Computed values

low-density a-InGaZnO4 model with ρ = 5.24 g·cm⁻³, O atom (neighbours Zn at 1.99 Å (which has 4 O), Zn at 2.08 Å (4 O), In at 2.10 Å (5 O), In at 2.19 Å (6 O)), quenched structure 6, no defects, broadening of 1 eV, energy axis shifted so the ZnO peak matches experiment / r2SCAN with half a core hole (remark: not checked against measurements; a learned potential made the glass) / O K-edge XANES peak height (absolute cross section, peak 1 of 2): 1.27 Mb / absolute height of the 2nd of 2 peaks in the oxygen K-edge absorption spectrum: 0.84 Mb
the reaction Hf(CH3O)(MeCp)2(CH3)* → Hf(CH3O)(MeCp)2* + CH3* on Si-terminated HfSi(210) (axes b < c < a) / optB88-vdW//rev-vdW-DF2 (remark: the same calculation in rev-vdW-DF2 missed its lab check) / energy barrier for the surface reaction from the adsorbed initial state: 0.63 eV / Ea,app (from the gas-phase reactant): -1.42 eV
NbB2 (P6/mmm), interstitial O, under 1 bar each of H2O and H2, if no compound forms / RPBE on rescaled r2SCAN geometries (remark: not checked against measurements; the real crystal is probably full of vacancies, unlike this ideal one) / log10 of the oxygen solubility (atoms per host atom) at 100 °C: -61.1 / log10 of the oxygen solubility (atoms per host atom) at 400 °C: -34.9 / log10 of the oxygen solubility (atoms per host atom) at 800 °C: -22.6
adsorbed AlH2(CH3) → adsorbed AlH(CH3) + adsorbed H on η2-CuAl(001) with Al/Cu termination, lattice axes labelled so that b < c < a / RPBE//rev-vdW-DF2 / energy barrier for the surface reaction from the adsorbed initial state: 0.64 eV / Ea,app (from the gas-phase reactant): -1.08 eV
2-atom W cluster on bare Si0.5Ge0.5(100), with buckled dimers (p(2×2)), most stable structure found, including reactions with the surface / HSE06+D3(BJ)//r2SCAN+rVV10 (remark: the same calculation in r2SCAN+rVV10 missed its lab check; it reacts with the surface, and a lower structure may well be missing) / average energy per atom needed to remove all atoms of the cluster from the surface to vacuum as free atoms: 5.80 eV
AlH3(N(CH3)3) adsorbed on Al/Co-terminated CoAl(110) precovered with 14.3 Al per nm², supercell area of 0.91 nm² / rev-vdW-DF2 (remark: this method missed its lab check on clean surfaces; it may split as it lands) / weakening of adsorption relative to the clean surface (positive if weaker): 1.72 eV
amorphous Ga-Zn oxide (Ga:Zn = 5:1), O atom (bonded to 3 Ga; 2.05 Å from the defect) at an O vacancy holding two H (charge 0; as two H on metals; the missing O was bonded to 3 Ga; nearest metals Ga at 1.7 Å, Ga at 1.9 Å, Ga at 2.1 Å, Zn at 2.9 Å and Ga at 3.0 Å) / r2SCAN (remark: not checked against measurements; a learned potential made the glass; with the core hole its sign may differ) / initial-state chemical shift of the O 1s binding energy from its mean in the defect-free film: -0.32 eV / O 1s BE shift (initial state only, same atom, defective minus pristine): 0.17 eV
PtSSe/ZrS2 heterobilayer (top/bottom) in AbC/AcB stacking, upper layer S-Pt-Se bottom to top, stacking order: bottom → top, anions: uppercase, in-plane lattices: strained to match / LDA (remark: not checked against measurements) / valence band edge referenced to the upper vacuum level: -5.519 eV / energy of the conduction band bottom with the top-side vacuum level set to zero: -4.950 eV
CH2 adsorbed on Rh(111) with a precoverage of 9.9 CO nm⁻², supercell area of 1.01 nm² / optB88-vdW//rev-vdW-DF2 (remark: the same calculation in rev-vdW-DF2 missed its lab check on clean surfaces) / E_f (vs. CH4(g), H2(g)): 1.10 eV / weakening of adsorption relative to the clean surface (positive if weaker): 0.35 eV
amorphous gallium-zinc oxide (1:5 Ga:Zn), Zn atom (bonded to 4 O; 3.32 Å from the defect) at an O vacancy holding one H (charge +1; as H on metal; the missing O was bonded to 2 Ga and 1 Zn; nearest metals Ga at 1.9 Å, Ga at 2.0 Å, Zn at 2.6 Å, Zn at 3.0 Å and Zn at 3.4 Å) / HSE06 on r2SCAN geometries (remark: such values missed their lab check; a learned potential made the glass) / ⁶⁷Zn NQCC (C_Q): 25.9 MHz
gas-phase reaction TaF3I2 + HI → TaF2I3 + HF / PW6B95-D3(BJ)//ωB97X-D3(BJ) (remark: the same calculation in ωB97M-V missed its lab check on transition metals' reaction enthalpies) / molar reaction enthalpy ΔrH at T = 298 K: 32.5 kJ/mol
hydrogen interstitial defect in a-In-W-O, In/W = 14/1, N = 156 atoms, sample 3 / HSE06 (remark: a learned potential made the glass; not checked against measurements; the RPA puts such levels lower in energy; the trap may ionise in a larger cell) / EC − ε(+1/-1) with each charge state at its lowest-energy site: -0.98 eV
amorphous gallium-zinc oxide (2:1 Ga:Zn), O atom (bonded to 2 Ga and 1 Zn; 3.16 Å from the defect) at an O vacancy holding two H (charge +2; as one H on metal and a hydroxyl; the missing O was bonded to 2 Ga and 2 Zn; nearest metals Ga at 1.9 Å, Zn at 1.9 Å, Ga at 2.4 Å, Zn at 2.5 Å and Zn at 3.3 Å) / r2SCAN (remark: such values missed their lab check; a learned potential made the glass) / ¹⁷O quadrupole coupling constant (C_Q): 5.16 MHz / quadrupole asymmetry parameter η: 0.81
one O2 molecule on free-standing graphene with a six-atom hole (one ring) whose 6 rim atoms each carry one H, at the transition state for passing through / r2SCAN+rVV10 / pore dilation (average lateral displacement of the closest sheet atoms away from the guest species): 0.06 angstrom / maximum atomic displacement Δr_max within the membrane: 0.86 angstrom / sheet deformation energy: 0.28 eV / total magnetic moment: 1.85 μB
cubic boron nitride, carbon-beryllium pair (CN–BeB), defect charge -1, point group C3v / r2SCAN / mean separation of the defect's carbon atom from 3 neighbouring boron atoms: 1.541 angstrom / mean separation of the defect's beryllium atom from 3 neighbouring nitrogen atoms: 1.622 angstrom / total spin magnetic moment: 1 μB
B diffusing outward at the Mo(111) surface, B areal density 1.9 nm⁻², from the energetically preferred site 2.15–4.3 Å below the surface to that in the top 2.15 Å / BEEF-vdW on rescaled rev-vdW-DF2 geometries (remark: not checked against measurements) / overall barrier height excluding zero-point energy: 1.49 eV
Cu substituting for Ni at the coincidence interface of NiAl(110) with two sheets of graphene, one solute atom per 1.04 nm², matched at 9:20 surface cells, rotated by 30°, graphene strained by 0.8% and -1.2% / r2SCAN+rVV10 (remark: not checked against measurements; an idealized interface, with no sites tried inside the graphene) / free surface segregation energy, bulk NiAl substitutional site → NiAl fracture surface (negative when surface-bound): -0.38 eV
GaN (gallium nitride), fluorine-beryllium pair (FN–BeGa), charge +1, Cs symmetry, local vibrational mode: the 3rd highest of 5, in a phonon gap / PBEsol at r2SCAN's lattice (remark: its lab check passed, but had no case like this) / harmonic vibrational wavenumber: 450 cm⁻¹
monoclinic zirconia, zirconium-site manganese (MnZr), spin-polarized, total moment 3 μB at charge state 0 and 4 μB at charge state -1 / HSE06 + one-dimensional multiphonon theory (remark: from an extrapolated curve; depends on where the coupling is taken; such values missed their lab check badly, and real capture can be far faster) / direct NMP electron capture cross section, 300 K, charge state 0: 3.3e-22 cm² / direct NMP electron capture cross section, 150 K, charge state 0: 4.2e-23 cm² / direct NMP electron capture cross section, 450 K, charge state 0: 3.4e-21 cm² / Cn (300 K, direct multiphonon capture, defect charge q = 0 before capture): 2.2e-15 cm³/s / apparent activation energy for thermally activated electron capture, from σn(T) near 300 K, capture at charge 0: 0.13 eV
ZrO2:(Sc,Cl) in the polar Pca2₁ phase, 6.25% cation-site Sc and 3.12% anion-site Cl, zero stress, one Zr30Sc2O62Cl2 special quasirandom structure (SQS) / HSE06 on r2SCAN+rVV10 geometries (remark: not checked against measurements) / calculated energy band gap (counting any defect levels): 5.38 eV
amorphous In-Ga-Zn oxide (In:Ga:Zn = 4:1:1), O atom (bonded to 1 In and 2 Zn; 3.32 Å from the defect) at interstitial H (charge +1; as a hydroxyl; nearest metals Ga at 2.7 Å, Ga at 2.7 Å, In at 2.8 Å, In at 2.8 Å and In at 3.0 Å) / r2SCAN (remark: such values missed their lab check; a learned potential made the glass) / ¹⁷O quadrupole coupling constant (C_Q): 5.47 MHz / quadrupole asymmetry parameter η: 0.23
CdTe (cadmium telluride), hydrogen-vacancy pair (H(i)–V(Te)), charge +1, C2v symmetry, local vibrational mode: the 3rd highest of 3, a bend or wag of H across its bonds to Cd and Cd / r2SCAN / Δω_harm (H→D at the defect): -147.9 cm⁻¹ / ratio of harmonic wavenumbers before and after replacing the H atom in the defect with deuterium: 1.411
reaction Hf(NH3)(Cp)* → Hf(Cp)* + NH3* on Hf/N-terminated HfN(100) / RPBE//rev-vdW-DF2 (remark: only an estimate, as no saddle converged) / energy barrier for the surface reaction from the adsorbed initial state: 0.09 eV
α-quartz silica (No. 154), sodium-carbon pair (Na(i)–C(Si)), charge 0, spin 1/2, about C1 symmetry, nucleus: Si with 4 O at 1.60 to 1.65 Å, 2.69 Å from the atom with the most spin / HSE06 (remark: the isotropic part lacks core polarization) / Fermi-contact hyperfine coupling a for silicon-29: -16.4 MHz / anisotropic ²⁹Si hyperfine constant b (A∥ = a + 2b): -1.85 MHz